tetragonal Al2InScN4 in P-4m2, under an applied pressure of 5 GPa | r2SCAN | calculated band gap: 2.51 eV
AgInSb in Fmmm | HSE06 | calculated band gap: 0.00 eV
trigonal ZrTi2HfN4 in P3m1 | PBEsol | calculated band gap: 0.00 eV
tetragonal CdRb2F4 in I4/mmm | rMS-RPBEl | calculated band gap: 4.36 eV
InB3As2Sb2 in P-4m2 | HSE06 | calculated band gap: 0.53 eV
tetragonal GaZnIr2 in I4/mmm | PBEsol | calculated band gap: 0.00 eV
B19 PtV in Pmma, -0.8% [010] uniaxial strain | LDA | calculated band gap: 0.00 eV
tetragonal BaO2 in I4/mmm | WC | calculated band gap: 2.17 eV